- amorphous oxide of In and Ga in the atomic ratio 2:1, O atom (bonded to 3 In and 1 Ga; 3.58 Å from the defect) at an O vacancy (charge +2; the missing O was bonded to 3 In and 1 Ga; nearest metals In at 2.3 Å, Ga at 2.4 Å, In at 2.5 Å, In at 3.2 Å and Ga at 3.5 Å): r2SCAN (remark: not checked against measurements; a learned potential made the glass; without the cell's charged background, about 0.2 eV higher per unit of positive charge; with the core hole its sign may differ) initial-state O 1s core-level shift (CLS) from the mean O binding energy in the defect-free film 0.55 eV, ΔE_B(O 1s, initial state) with respect to the same site in the defect-free cell 0.07 eV
- non-crystalline In–Ga–Zn oxide with [In]:[Ga]:[Zn] = 1:1:4, O atom (bonded to 1 In and 2 Zn; to 2 In and 2 Zn without the defect; 1.70 Å from the defect) at interstitial H (charge +1; as a hydroxyl; nearest metals Zn at 2.4 Å, In at 2.5 Å, Zn at 2.5 Å, In at 2.6 Å and Zn at 2.7 Å): r2SCAN (remark: not checked against measurements; a learned potential made the glass; includes a lasting rearrangement of the glass; without the cell's charged background, about 0.2 eV higher per unit of positive charge; with the core hole its sign may differ) initial-state O 1s core-level shift (CLS) from the mean O binding energy in the defect-free film -0.34 eV, ΔE_B(O 1s, initial state) with respect to the same site in the defect-free cell 0.00 eV
- amorphous oxide of In and Zn in the atomic ratio 1:3, O atom (bonded to 2 In and 2 Zn; 3.19 Å from the defect) at an O vacancy (charge +2; the missing O was bonded to 4 Zn; nearest metals Zn at 1.8 Å, Zn at 1.9 Å, Zn at 2.0 Å, Zn at 2.1 Å and Zn at 3.0 Å): r2SCAN (remark: not checked against measurements; a learned potential made the glass; without the cell's charged background, about 0.2 eV higher per unit of positive charge; with the core hole its sign may differ) initial-state O 1s core-level shift (CLS) from the mean O binding energy in the defect-free film 0.41 eV, ΔE_B(O 1s, initial state) with respect to the same site in the defect-free cell 0.16 eV
- amorphous oxide of In and Ga in the atomic ratio 1:1, O atom (bonded to 1 In and 2 Ga; 3.07 Å from the defect) at an O vacancy (charge +2; the missing O was bonded to 3 In and 1 Ga; nearest metals In at 2.0 Å, In at 2.1 Å, Ga at 2.3 Å, In at 2.5 Å and Ga at 3.3 Å): r2SCAN (remark: not checked against measurements; a learned potential made the glass; without the cell's charged background, about 0.2 eV higher per unit of positive charge; with the core hole its sign may differ) initial-state O 1s core-level shift (CLS) from the mean O binding energy in the defect-free film -0.13 eV, ΔE_B(O 1s, initial state) with respect to the same site in the defect-free cell 0.36 eV
- amorphous oxide of In and Ga in the atomic ratio 1:2, O atom (bonded to 2 In and 1 Ga; 2.92 Å from the defect) at an O vacancy (charge +2; the missing O was bonded to 1 In and 2 Ga; nearest metals Ga at 2.1 Å, Ga at 2.4 Å, Ga at 2.8 Å, In at 3.2 Å and Ga at 3.4 Å): r2SCAN (remark: not checked against measurements; a learned potential made the glass; includes a lasting rearrangement of the glass; without the cell's charged background, about 0.2 eV higher per unit of positive charge; with the core hole its sign may differ) initial-state O 1s core-level shift (CLS) from the mean O binding energy in the defect-free film -0.05 eV, ΔE_B(O 1s, initial state) with respect to the same site in the defect-free cell 0.20 eV
- amorphous In-Ga-Zn oxide (In:Ga:Zn = 1:3:6), O atom (bonded to 2 In, 1 Ga and 1 Zn; 2.68 Å from the defect) at an O vacancy holding two H (charge 0; as two H on metals; the missing O was bonded to 3 In and 1 Zn; nearest metals Zn at 2.3 Å, In at 2.3 Å, In at 2.4 Å, In at 2.5 Å and In at 3.0 Å): r2SCAN (remark: not checked against measurements; a learned potential made the glass; with the core hole its sign may differ) initial-state O 1s core-level shift (CLS) from the mean O binding energy in the defect-free film -0.11 eV, ΔE_B(O 1s, initial state) with respect to the same site in the defect-free cell -0.06 eV
- non-crystalline In–Ga–Zn oxide with [In]:[Ga]:[Zn] = 3:2:1, O atom (neighbours Ga at 1.82 Å (which has 4 O), Ga at 1.89 Å (4 O), In at 2.08 Å (5 O); 3.35 Å from the defect) at an O vacancy holding one H (charge +1; as H on metal; the missing O was bonded to 1 In and 2 Ga; nearest metals Ga at 1.7 Å, Ga at 2.1 Å, In at 2.5 Å, Ga at 3.0 Å and Zn at 3.6 Å): r2SCAN (remark: not checked against measurements; a learned potential made the glass; without the cell's charged background, about 0.2 eV higher per unit of positive charge; with the core hole its sign may differ) initial-state O 1s core-level shift (CLS) from the mean O binding energy in the defect-free film -0.09 eV, ΔE_B(O 1s, initial state) with respect to the same site in the defect-free cell -0.35 eV
- amorphous Ga-Zn oxide (Ga:Zn = 2:1), O atom (bonded to 2 Ga and 1 Zn; 3.15 Å from the defect) at an O vacancy holding two H (charge +2; as one H on metal and a hydroxyl; the missing O was bonded to 2 Ga and 2 Zn; nearest metals Ga at 1.7 Å, Ga at 2.3 Å, Zn at 2.4 Å, Zn at 2.5 Å and Ga at 3.5 Å): r2SCAN (remark: not checked against measurements; a learned potential made the glass; without the cell's charged background, about 0.2 eV higher per unit of positive charge; with the core hole its sign may differ) initial-state O 1s core-level shift (CLS) from the mean O binding energy in the defect-free film 0.26 eV, ΔE_B(O 1s, initial state) with respect to the same site in the defect-free cell 0.47 eV
- non-crystalline In–Ga–Zn oxide with [In]:[Ga]:[Zn] = 2:3:1, O atom (bonded to 1 In and 2 Ga; 2.43 Å from the defect) at interstitial H (charge -1; as H on metal; nearest metals Ga at 1.7 Å, In at 1.9 Å, Ga at 2.8 Å, Ga at 3.0 Å and Ga at 3.0 Å): r2SCAN (remark: not checked against measurements; a learned potential made the glass; usually not the lowest form at this charge; without the cell's charged background, about 0.2 eV higher per unit of positive charge; with the core hole its sign may differ) initial-state O 1s core-level shift (CLS) from the mean O binding energy in the defect-free film 0.21 eV, ΔE_B(O 1s, initial state) with respect to the same site in the defect-free cell 0.01 eV
- non-crystalline In–Ga–Zn oxide with [In]:[Ga]:[Zn] = 1:1:2, O atom (bonded to 1 In and 2 Ga; 3.02 Å from the defect) at an O vacancy (charge 0; the missing O was bonded to 2 Ga and 1 Zn; nearest metals Ga at 1.5 Å, Ga at 1.7 Å, Zn at 2.0 Å, Zn at 3.5 Å and Ga at 3.6 Å): r2SCAN (remark: not checked against measurements; a learned potential made the glass; with the core hole its sign may differ) initial-state O 1s core-level shift (CLS) from the mean O binding energy in the defect-free film 0.31 eV, ΔE_B(O 1s, initial state) with respect to the same site in the defect-free cell -0.15 eV
- non-crystalline In–Ga–Zn oxide with [In]:[Ga]:[Zn] = 2:1:3, O atom (bonded to 3 In and 1 Ga; 2.75 Å from the defect) at interstitial H (charge +1; as a hydroxyl; nearest metals In at 2.5 Å, In at 2.6 Å, Ga at 2.6 Å, Zn at 2.7 Å and In at 2.7 Å): r2SCAN (remark: not checked against measurements; a learned potential made the glass; without the cell's charged background, about 0.2 eV higher per unit of positive charge; with the core hole its sign may differ) initial-state O 1s core-level shift (CLS) from the mean O binding energy in the defect-free film 0.20 eV, ΔE_B(O 1s, initial state) with respect to the same site in the defect-free cell 0.05 eV
- amorphous oxide of In and Zn in the atomic ratio 5:1, O atom (bonded to 3 In; to 4 In without the defect; 3.05 Å from the defect) at an O vacancy (charge +2; the missing O was bonded to 1 In and 2 Zn; nearest metals In at 2.2 Å, Zn at 2.3 Å, Zn at 2.5 Å, In at 3.2 Å and In at 3.7 Å): r2SCAN (remark: not checked against measurements; a learned potential made the glass; without the cell's charged background, about 0.2 eV higher per unit of positive charge; with the core hole its sign may differ) initial-state O 1s core-level shift (CLS) from the mean O binding energy in the defect-free film 0.48 eV, ΔE_B(O 1s, initial state) with respect to the same site in the defect-free cell 0.19 eV
- amorphous In-Ga oxide (In:Ga = 3:1), O atom (bonded to 2 In and 1 Ga; 3.26 Å from the defect) at an O vacancy holding one H (charge +1; as H on metal; the missing O was bonded to 2 In and 2 Ga; nearest metals Ga at 1.9 Å, In at 2.3 Å, Ga at 2.4 Å, In at 2.5 Å and Ga at 3.4 Å): r2SCAN (remark: not checked against measurements; a learned potential made the glass; the structure isn't a minimum in HSE06; includes a lasting rearrangement of the glass; without the cell's charged background, about 0.2 eV higher per unit of positive charge; with the core hole its sign may differ) initial-state O 1s core-level shift (CLS) from the mean O binding energy in the defect-free film 0.07 eV, ΔE_B(O 1s, initial state) with respect to the same site in the defect-free cell 0.20 eV
- amorphous InGaZnO4 (cooled at 270 K/ps), O atom (bonded to 2 In and 1 Zn; to 2 In and 1 Ga without the defect; 2.59 Å from the defect) at an O vacancy with one H 4.0 Å away (charge -1; as H on metal; the missing O was bonded to 2 In and 1 Ga; the metals nearest to the vacant site are Zn at 1.7 Å, In at 2.0 Å, In at 2.5 Å, Zn at 3.0 Å and Ga at 3.5 Å): r2SCAN (remark: not checked against measurements; a learned potential made the glass; it may ionize in a larger cell; metals trap two of the electrons, and in HSE06 such forms are almost never as stable as charge +1; without the cell's charged background, about 0.2 eV higher per unit of positive charge; with the core hole its sign may differ) initial-state O 1s core-level shift (CLS) from the mean O binding energy in the defect-free film -0.49 eV, ΔE_B(O 1s, initial state) with respect to the same site in the defect-free cell -0.70 eV
- non-crystalline In–Ga–Zn oxide with [In]:[Ga]:[Zn] = 2:1:2, O atom (bonded to 3 In; to 3 In and 1 Ga without the defect; 3.75 Å from the defect) at interstitial H (charge +1; as a hydroxyl; nearest metals Zn at 2.5 Å, In at 2.6 Å, In at 2.7 Å, Zn at 2.9 Å and In at 3.1 Å): r2SCAN (remark: not checked against measurements; a learned potential made the glass; without the cell's charged background, about 0.2 eV higher per unit of positive charge; with the core hole its sign may differ) initial-state O 1s core-level shift (CLS) from the mean O binding energy in the defect-free film -0.17 eV, ΔE_B(O 1s, initial state) with respect to the same site in the defect-free cell -0.23 eV
- amorphous In-Ga-Zn oxide (In:Ga:Zn = 1:2:1), O atom (bonded to 2 Ga and 1 Zn; 2.67 Å from the defect) at an O vacancy (charge +2; the missing O was bonded to 2 Ga and 1 Zn; nearest metals Ga at 2.5 Å, Zn at 2.7 Å, Ga at 2.7 Å, Ga at 2.9 Å and Ga at 3.1 Å): r2SCAN (remark: not checked against measurements; a learned potential made the glass; without the cell's charged background, about 0.2 eV higher per unit of positive charge; with the core hole its sign may differ) initial-state O 1s core-level shift (CLS) from the mean O binding energy in the defect-free film 0.52 eV, ΔE_B(O 1s, initial state) with respect to the same site in the defect-free cell 0.44 eV
- amorphous Ga2O3, O atom (bonded to 3 Ga; 2.83 Å from the defect) at an O vacancy holding one H (charge +1; as H on metal; the missing O was bonded to 3 Ga; nearest metals Ga at 1.8 Å, Ga at 2.1 Å, Ga at 2.4 Å, Ga at 3.2 Å and Ga at 3.5 Å): r2SCAN (remark: not checked against measurements; a learned potential made the glass; without the cell's charged background, about 0.2 eV higher per unit of positive charge; with the core hole its sign may differ) initial-state O 1s core-level shift (CLS) from the mean O binding energy in the defect-free film 0.47 eV, ΔE_B(O 1s, initial state) with respect to the same site in the defect-free cell -0.21 eV
- non-crystalline In–Ga–Zn oxide with [In]:[Ga]:[Zn] = 1:4:1, O atom (bonded to 1 In and 2 Ga; 3.37 Å from the defect) at an O vacancy holding two H (charge 0; as two H on metals; the missing O was bonded to 1 In, 1 Ga and 2 Zn; nearest metals Zn at 1.9 Å, Zn at 2.0 Å, In at 2.2 Å, Ga at 2.3 Å and Ga at 3.6 Å): r2SCAN (remark: not checked against measurements; a learned potential made the glass; includes a lasting rearrangement of the glass; with the core hole its sign may differ) initial-state O 1s core-level shift (CLS) from the mean O binding energy in the defect-free film 0.13 eV, ΔE_B(O 1s, initial state) with respect to the same site in the defect-free cell 0.01 eV
- non-crystalline In–Ga–Zn oxide with [In]:[Ga]:[Zn] = 1:3:2, O atom (bonded to 1 In, 1 Ga and 2 Zn; 3.69 Å from the defect) at an O vacancy (charge 0; the missing O was bonded to 3 Ga; nearest metals Ga at 1.6 Å, Ga at 2.5 Å, Zn at 2.6 Å, Ga at 2.6 Å and Ga at 3.3 Å): r2SCAN (remark: not checked against measurements; a learned potential made the glass; with the core hole its sign may differ) initial-state O 1s core-level shift (CLS) from the mean O binding energy in the defect-free film 0.15 eV, ΔE_B(O 1s, initial state) with respect to the same site in the defect-free cell -0.14 eV
- non-crystalline In–Ga–Zn oxide with [In]:[Ga]:[Zn] = 4:1:1, O atom (bonded to 4 In; 3.61 Å from the defect) at an O vacancy holding one H (charge -1; as H on metal; the missing O was bonded to 4 In; nearest metals In at 1.6 Å, In at 2.0 Å, In at 2.3 Å, In at 2.7 Å and In at 3.8 Å): r2SCAN (remark: not checked against measurements; a learned potential made the glass; it may ionize in a larger cell; metals trap two of the electrons, and in HSE06 such forms are almost never as stable as charge +1; without the cell's charged background, about 0.2 eV higher per unit of positive charge; with the core hole its sign may differ) initial-state O 1s core-level shift (CLS) from the mean O binding energy in the defect-free film 0.03 eV, ΔE_B(O 1s, initial state) with respect to the same site in the defect-free cell -0.18 eV
- non-crystalline In–Ga–Zn oxide with [In]:[Ga]:[Zn] = 10:1:1, O atom (bonded to 2 In and 1 Ga; 3.85 Å from the defect) at an O vacancy (charge 0; the missing O was bonded to 4 In; nearest metals In at 1.8 Å, In at 2.0 Å, In at 2.4 Å, In at 2.7 Å and In at 3.9 Å): r2SCAN (remark: not checked against measurements; a learned potential made the glass; with the core hole its sign may differ) initial-state O 1s core-level shift (CLS) from the mean O binding energy in the defect-free film -0.20 eV, ΔE_B(O 1s, initial state) with respect to the same site in the defect-free cell -0.07 eV
- amorphous oxide of Ga and Zn in the atomic ratio 1:5, O atom (bonded to 4 Zn; 2.21 Å from the defect) at interstitial H (charge +1; as a hydroxyl; nearest metals Zn at 2.4 Å, Zn at 2.4 Å, Zn at 2.5 Å, Zn at 2.6 Å and Zn at 2.8 Å): r2SCAN (remark: not checked against measurements; a learned potential made the glass; includes a lasting rearrangement of the glass; without the cell's charged background, about 0.2 eV higher per unit of positive charge; with the core hole its sign may differ) initial-state O 1s core-level shift (CLS) from the mean O binding energy in the defect-free film -0.03 eV, ΔE_B(O 1s, initial state) with respect to the same site in the defect-free cell 0.13 eV
- amorphous Ga-Zn oxide (Ga:Zn = 1:2), O atom (bonded to 2 Ga and 1 Zn; to 2 Ga and 2 Zn without the defect; 3.08 Å from the defect) at an O vacancy (charge +2; the missing O was bonded to 1 Ga and 2 Zn; nearest metals Ga at 1.9 Å, Zn at 2.6 Å, Zn at 3.0 Å, Ga at 3.0 Å and Zn at 3.6 Å): r2SCAN (remark: not checked against measurements; a learned potential made the glass; without the cell's charged background, about 0.2 eV higher per unit of positive charge; with the core hole its sign may differ) initial-state O 1s core-level shift (CLS) from the mean O binding energy in the defect-free film -0.74 eV, ΔE_B(O 1s, initial state) with respect to the same site in the defect-free cell -0.47 eV
- amorphous oxide of In and Ga in the atomic ratio 1:5, O atom (bonded to 3 Ga; 3.09 Å from the defect) at an O vacancy (charge 0; the missing O was bonded to 3 Ga; nearest metals Ga at 1.5 Å, Ga at 1.7 Å, Ga at 1.9 Å, Ga at 3.6 Å and Ga at 3.6 Å): r2SCAN (remark: not checked against measurements; a learned potential made the glass; with the core hole its sign may differ) initial-state O 1s core-level shift (CLS) from the mean O binding energy in the defect-free film -0.04 eV, ΔE_B(O 1s, initial state) with respect to the same site in the defect-free cell -0.01 eV